Computed values

## Mn(CO)2⁻ formation by electron attachment to gas-phase MnH(CO)2 with loss of a neutral hydrogen atom
B2GP-PLYP-D3(BJ)//ωB97X-D3(BJ) results
remark: not checked against measurements; a ground state's spin is unsure; spin-contaminated
thermodynamic energy threshold E_thr at 0 K: 1.76 eV

## the gas-phase dissociative electron attachment e⁻ + SnH3(NMe2) → SnH3 + NMe2⁻
CCSD(T)//ωB97X-D3(BJ) results
remark: not checked against measurements
thermodynamic energy threshold E_thr at 0 K: 2.12 eV

## gas-phase ion-pair formation e⁻ + TeHMe → TeMe⁺ + H⁻ + e⁻
ωB97M-V//ωB97X-D3(BJ) results
remark: not checked against measurements
thermodynamic energy threshold E_thr at 0 K: 10.26 eV

## Ti(NH2)2⁻ formation by electron attachment to gas-phase TiCl(NH2)2 with loss of a neutral chlorine atom
B2GP-PLYP-D3(BJ)//ωB97X-D3(BJ) results
remark: not checked against measurements; spin-contaminated
thermodynamic energy threshold E_thr at 0 K: 4.77 eV

## gas-phase dissociative electron attachment e⁻ + MoCp2(OMe) → MoCp2⁻ + OCH3
PBE0-D3(BJ)//ωB97X-D3(BJ) results
remark: not checked against measurements
thermodynamic energy threshold E_thr at 0 K: 2.04 eV

## gas-phase dissociative electron attachment e⁻ + MoCpH(CO)3 → MoH(CO)3 + Cp⁻
B2GP-PLYP-D3(BJ)//ωB97X-D3(BJ) results
remark: not checked against measurements
thermodynamic energy threshold E_thr at 0 K: 3.52 eV

## reaction MoBr(CO)3(g) + e⁻ → Mo(CO)3⁺(g) + Br(g) + 2e⁻
ωB97M-V//ωB97X-D3(BJ) results
remark: not checked against measurements
thermodynamic energy threshold E_thr at 0 K: 10.83 eV

## gas-phase dissociative electron attachment e⁻ + Ni(dmap)2 → Ni(dmap)⁻ + dmap, dmap: 1-dimethylamino-2-propoxo
ωB97M-V//ωB97X-D3(BJ) results
remark: not checked against measurements; the double hybrid and the other functionals disagree; a ground state's spin is unsure
thermodynamic energy threshold E_thr at 0 K: 4.25 eV

## the gas-phase dissociative ionization e⁻ + BMe2(OEt) → BMe2⁺ + OEt + 2 e⁻
B2GP-PLYP-D3(BJ)//ωB97X-D3(BJ) results
remark: not checked against measurements; a structure keeps a stray imaginary mode
thermodynamic energy threshold E_thr at 0 K: 11.79 eV

## ZnI⁻ formation by electron attachment to gas-phase ZnHI with loss of a neutral hydrogen atom
r2SCAN-D4//ωB97X-D3(BJ) results
remark: not checked against measurements
thermodynamic energy threshold E_thr at 0 K: 0.98 eV

## gas-phase ion-pair formation e⁻ + TaO(OMe)3 → Ta(OMe)3⁺ + O⁻ + e⁻
PBE0-D3(BJ)//ωB97X-D3(BJ) results
remark: not checked against measurements
thermodynamic energy threshold E_thr at 0 K: 12.07 eV

## gas-phase ion-pair formation e⁻ + Ir(acac)(chd) → Ir(acac)⁻ + chd⁺ + e⁻, acac: acetylacetonato, chd: 1,3-cyclohexadiene
r2SCAN-D4//ωB97X-D3(BJ) results
remark: not checked against measurements; a ground state's spin is unsure
thermodynamic energy threshold E_thr at 0 K: 11.36 eV

## SnH(thf)⁻/SnH2(thf) DEA channel (gas phase, H atom loss, product anion as loosely associated fragments), thf: tetrahydrofuran
PBE0-D3(BJ)//ωB97X-D3(BJ) results
remark: not checked against measurements
thermodynamic energy threshold E_thr at 0 K: 1.69 eV

## the gas-phase dissociative ionization e⁻ + CoOF2 → CoF2 + O⁺ + 2 e⁻
r2SCAN-D4//ωB97X-D3(BJ) results
remark: not checked against measurements
thermodynamic energy threshold E_thr at 0 K: 16.71 eV

## dissociative attachment process e + TaOF → F⁻ + TaO in the gas phase
B2GP-PLYP-D3(BJ)//ωB97X-D3(BJ) results
remark: not checked against measurements
thermodynamic energy threshold E_thr at 0 K: 2.48 eV

## gas-phase dissociative ionization e⁻ + AsMe2(iPr) → AsMe(iPr) + CH3⁺ + 2 e⁻
PBE0-D3(BJ)//ωB97X-D3(BJ) results
remark: not checked against measurements
thermodynamic energy threshold E_thr at 0 K: 12.71 eV